First-principles data

Calculations on Bi2IrO5 (space group Immm) with r2SCAN+rVV10 yield a formation energy of -1.19 eV/atom.